First-principles data

Crystal & Space group & Case & Functional & Remark & Result \\
\hline
Cu$_{3}$AsS$_{4}$ & P-43m, #215 & Ag substituting for Cu (Ag$_\text{Cu}$), 1 of 12 replaced & GGA-PBEsol & - & mean density of states in a window of roughly ±0.4 eV centred on E$_{F}$ 0.391 states/eV per atom \\
Ta$_{2}$PdS$_{6}$ & C2/m, #12 & Fe substituting for Pd (Fe$_\text{Pd}$), 1 of 5 replaced & rVV10 & - & mean density of states in a window of roughly ±0.4 eV centred on E$_{F}$ 0.180 states/eV per atom; spin polarisation near the Fermi level -28.08 %; total magnetic moment per cell 2.088 μB; maximum spin magnetic moment on a single atom 2.049 μB \\
Ti$_{4}$NbAl$_{5}$ & Cm, #8 & Cd substituting for Al (Cd$_\text{Al}$) (next to 6 Al, 2 Nb and 4 Ti), 1 of 15 replaced & GGA-PBEsol & - & mean density of states in a window of roughly ±0.4 eV centred on E$_{F}$ 0.775 states/eV per atom \\
D022 Pd$_{3}$In & - & Be substituting for Pd (Be$_\text{Pd}$) (site 2 of 2), 1 of 24 replaced & GGA-PBEsol & - & mean density of states in a window of roughly ±0.4 eV centred on E$_{F}$ 0.445 states/eV per atom \\
LaZnSi & P63/mmc & In substituting for Si, 1 in 12 & HSE12s & - & mean density of states in a window of roughly ±0.4 eV centred on E$_{F}$ 0.530 states/eV per atom \\
VCo$_{7}$ & Fm-3m, #225 & - & r2SCAN meta-GGA & doubtful & mean density of states in a window of roughly ±0.4 eV centred on E$_{F}$ 0.823 states/eV per atom; spin polarisation near the Fermi level -66.06 %; maximum spin magnetic moment on a single atom 2.041 μB \\
CrTiWN$_{3}$ & P3m1, #156 & Ni substituting for Cr (Ni$_\text{Cr}$), 1 of 4 replaced & GGA-PBEsol & - & mean density of states in a window of roughly ±0.4 eV centred on E$_{F}$ 0.509 states/eV per atom; spin polarisation near the Fermi level 9.84 %; total magnetic moment per cell 2.447 μB; maximum spin magnetic moment on a single atom 0.674 μB \\
AgSnBi & F-43m, #216 & - & HSE12s & - & mean density of states in a window of roughly ±0.4 eV centred on E$_{F}$ 0.314 states/eV per atom \\
In$_{6}$GaN$_{7}$ & R-3, #148 & neutral H in an interstitial position (H$_\text{i}$), supercell size: 28 atoms & GGA-PBEsol & - & mean density of states in a window of roughly ±0.4 eV centred on E$_{F}$ 0.062 states/eV per atom \\
Sc2PBi & P63/mmc & Sb substituting for Bi, 1 in 8 & HSE12s & - & mean density of states in a window of roughly ±0.4 eV centred on E$_{F}$ 0.266 states/eV per atom \\
BaSrFeO$_{4}$ & Cmcm, #63 & neutral Sr vacancy (V$_\text{Sr}$), supercell size: 28 atoms & r2SCAN meta-GGA & - & mean density of states in a window of roughly ±0.4 eV centred on E$_{F}$ 0.167 states/eV per atom; spin polarisation near the Fermi level -8.70 %; total magnetic moment per cell 14.06 μB; maximum spin magnetic moment on a single atom 2.939 μB \\
ordered Ge$_{0.4}$Si$_{0.6}$C & - & P substituting for Si (P$_\text{Si}$) (site 2 of 3) in a sheet, 1 of 12 replaced & HSE06 hybrid DFT & - & mean density of states in a window of roughly ±0.4 eV centred on E$_{F}$ 0.083 states/eV per atom \\
MoB$_{3}$ & R-3m, #166 & P substituting for B (P$_\text{B}$), 1 of 24 replaced & GGA-PBEsol & - & mean density of states in a window of roughly ±0.4 eV centred on E$_{F}$ 0.207 states/eV per atom \\
WAlO4 & Cmmm & - & DFT-LDA & - & mean density of states in a window of roughly ±0.4 eV centred on E$_{F}$ 0.198 states/eV per atom \\
La$_{3}$In$_{5}$ & Cmcm, #63 & Ga substituting for In (Ga$_\text{In}$) (site 2 of 3), dopant: Ga, 5% & HISS & - & mean density of states in a window of roughly ±0.4 eV centred on E$_{F}$ 0.539 states/eV per atom \\
TiNb$_{3}$ & Fm-3m, #225 & neutral Ti on the Nb site (Ti$_\text{Nb}$) (next to 8 Nb), supercell size: 32 atoms & r2SCAN+SOC & - & mean density of states in a window of roughly ±0.4 eV centred on E$_{F}$ 1.600 states/eV per atom \\
La$_{8}$SiBi$_{5}$ & I-4, #82 & neutral Si self-interstitial (Si$_\text{i}$), supercell size: 28 atoms & BEEF-vdW & - & mean density of states in a window of roughly ±0.4 eV centred on E$_{F}$ 0.850 states/eV per atom \\
Zr & Fm-3m, #225 & neutral B in an interstitial position (B$_\text{i}$), supercell size: 27 atoms & MS-PBEl & - & mean density of states in a window of roughly ±0.4 eV centred on E$_{F}$ 1.337 states/eV per atom \\
IrPdGe & P4/nmm & Ni substituting for Ir, 1 in 8 & GGA-PBEsol & - & mean density of states in a window of roughly ±0.4 eV centred on E$_{F}$ 0.661 states/eV per atom \\
Ti4ZnGe7 & I-4m2 & neutral Ge-on-Ti antisite (10-fold site), 48-atom cell & HLE17 & - & mean density of states in a window of roughly ±0.4 eV centred on E$_{F}$ 0.471 states/eV per atom \\
SrZn$_{4}$Ge$_{3}$ & P4/mmm, #123 & Hf substituting for Sr (Hf$_\text{Sr}$), dopant: Hf, 25% & r2SCAN meta-GGA & - & mean density of states in a window of roughly ±0.4 eV centred on E$_{F}$ 0.230 states/eV per atom \\
Al$_{2}$C & P6$_{3}$/mmc, #194 & Hg substituting for Al (Hg$_\text{Al}$), 1 of 36 replaced & GGA-PBEsol & - & mean density of states in a window of roughly ±0.4 eV centred on E$_{F}$ 0.092 states/eV per atom \\
Bi$_{3}$Sb$_{2}$Se & C2/m, #12 & - & GGA-PBEsol & - & mean density of states in a window of roughly ±0.4 eV centred on E$_{F}$ 0.469 states/eV per atom; isotropic shear modulus μ (Hill approximation) 14.93 GPa; isotropic Young's modulus in the Voigt–Reuss–Hill (VRH) scheme 41.32 GPa; VRH Poisson's ratio 0.384; longitudinal acoustic velocity (polycrystalline average) 3.008 km/s; transverse sound velocity v$_{t}$ of the polycrystalline aggregate 1.305 km/s \\
Mo$_{3}$Al$_{2}$C & P4$_{1}$32, #213 & Fe substituting for Mo (Fe$_\text{Mo}$), 1 of 12 replaced & WC & - & mean density of states in a window of roughly ±0.4 eV centred on E$_{F}$ 0.653 states/eV per atom; spin polarisation near the Fermi level -4.95 %; total magnetic moment per cell 2.533 μB; maximum spin magnetic moment on a single atom 2.068 μB \\
Hf$_{2}$Ti$_{5}$N$_{7}$ & R-3m, #166 & - & HISS & - & mean density of states in a window of roughly ±0.4 eV centred on E$_{F}$ 0.300 states/eV per atom \\
ordered Hf$_{0.5}$Ti$_{0.5}$V$_{4}$Si$_{3}$ & C2, #5 & neutral Hf on the vanadium site (Hf$_\text{V}$), supercell size: 32 atoms & HSE06 hybrid DFT & - & mean density of states in a window of roughly ±0.4 eV centred on E$_{F}$ 0.510 states/eV per atom \\
CaLa$_{3}$InSnGe$_{4}$ & Pm, #6 & - & GGA-PBEsol & - & mean density of states in a window of roughly ±0.4 eV centred on E$_{F}$ 0.436 states/eV per atom; alloy formation enthalpy from the P4/m parent compounds La$_{4}$InSnGe$_{4}$ and Ca$_{4}$InSnGe$_{4}$ -5.503 meV/atom \\
Sc$_{3}$Hf$_{4}$Zr$_{4}$ & P-1, #2 & - & rev-vdW-DF2 & - & mean density of states in a window of roughly ±0.4 eV centred on E$_{F}$ 1.414 states/eV per atom \\
Fe$_{2}$CoSnN & P4/mmm, #123 & neutral Co vacancy (V$_\text{Co}$), supercell size: 30 atoms & r2SCAN meta-GGA & - & mean density of states in a window of roughly ±0.4 eV centred on E$_{F}$ 0.622 states/eV per atom; spin polarisation near the Fermi level -34.55 %; total magnetic moment per cell 29.9 μB; maximum spin magnetic moment on a single atom 2.317 μB \\
Mg4Hf4Sb3As & Amm2 & - & GGA-PBEsol & - & mean density of states in a window of roughly ±0.4 eV centred on E$_{F}$ 0.430 states/eV per atom; isotropic shear modulus μ (Hill approximation) 39.45 GPa; isotropic Young's modulus in the Voigt–Reuss–Hill (VRH) scheme 101.2 GPa; highest zone-center phonon frequency of the computed cell 263.8 cm⁻¹; alloy formation enthalpy from the I4/mmm parent compounds MgHfSb and MgHfAs 12.62 meV/atom; VRH Poisson's ratio 0.283 \\
ordered In$_{0.25}$Ga$_{0.75}$Sb & Pm-3m, #221 & - & GGA-PBEsol & - & mean density of states in a window of roughly ±0.4 eV centred on E$_{F}$ 0.541 states/eV per atom \\
ZrOsAs & P31m, #157 & neutral C in an interstitial position (C$_\text{i}$), supercell size: 27 atoms & r2SCAN meta-GGA & - & mean density of states in a window of roughly ±0.4 eV centred on E$_{F}$ 0.350 states/eV per atom \\